* Sr2Zn3Ge (No. 166): DFT-PBEsol (remark: without LO-TO splitting) highest optical phonon frequency at Γ 159 cm^-1
* Pd3Ni3CuAu2In3 (No. 2): DFT-PBEsol (remark: doubtful: the average over energy may be far from the value at the Fermi level itself, and can even change the other way) DOS within ~0.4 eV of EF 0.411 states/eV per atom